[PBEsol+DMFT] cubic LaYMn2Al6 (space group Fm-3m): largest lasting magnetic moment of any d shell in the paramagnetic regime = 0.227 μ_B, largest equal-time local magnetic moment of any d shell = 1.815 μ_B, effective mass enhancement = 1.207
[PBEsol+DMFT] cubic CrRh3 (space group Pm-3m), uniaxially strained by +2.4% along [111]: largest lasting magnetic moment of any d shell in the paramagnetic regime = 2.150 μ_B, largest equal-time local magnetic moment of any d shell = 2.928 μ_B